Sb2AsS2 [#12] | r2SCAN+D3(BJ) | computed bandgap: 0.38 eV
VCrPt6 [#187] | r²SCAN | G_VRH: 77.52 GPa | isotropic Young's modulus in the Voigt–Reuss–Hill (VRH) scheme: 210.6 GPa | elastic modulus C11: 392.2 GPa | elastic modulus C12: 185.9 GPa | elastic modulus C13: 182.6 GPa | elastic modulus C33: 349.8 GPa